We ran EV93 on PtZr<sub>2</sub>S<sub>3</sub>Se<sub>3</sub> (R3, No. 146) and found that its optical constant k at λ = 193 nm is 1.653 and its directionally averaged long-wavelength refractive index is 3.381.

We ran PBEsol on Mg<sub>3</sub>ZnSTe<sub>3</sub> (R3m, No. 160) and found that its optical constant k at λ = 193 nm is 2.446.

We ran PBEsol on SrPbHf<sub>2</sub>O<sub>6</sub> (Imm2, No. 44) and found that its optical constant k at λ = 193 nm is 1.911.

We ran PBEsol on 2H-YCuO2 (P63/mmc) (-4.5% biaxial strain in the (0001) plane) (remark: doubtful: two programs disagree under PBEsol) and found that its optical constant k at λ = 193 nm is 0.809.

We ran PBEsol on CaMoO<sub>4</sub> (calcium molybdenum oxide) (P4/nbm, No. 125) (remark: doubtful: two programs disagree under PBEsol) and found that its optical constant k at λ = 193 nm is 0.878.

When MoCl<sub>3</sub> (molybdenum(III) chloride) (Pm-3m, No. 221) (at p = 1.5 GPa) is calculated with r2SCAN (remark: doubtful), the optical constant k at λ = 193 nm is 1.534.

We ran PBEsol on BaHfP<sub>2</sub>O<sub>8</sub> (P-3m1, No. 164) and found that its optical constant k at λ = 193 nm is 0.544.

We ran r2SCAN on ScB<sub>3</sub>N<sub>4</sub> (Amm2, No. 38) (Ima2 atomic arrangement) (remark: doubtful: a label or description may not fit the structure that was computed) and found that its optical constant k at λ = 193 nm is 0.985.